{"compound": "Cu₃Al₂Se₆", "space_group": "I4̄2d", "method": "DFT-r2SCAN", "incompressibility [GPa]": 45}
{"compound": "Tl3Al13S21", "space_group": "Cm", "method": "DFT-r2SCAN", "minimum aluminum–sulfur bond distance d_min [Å]": 2.18, "minimum thallium–sulfur bond distance d_min [Å]": 3.06}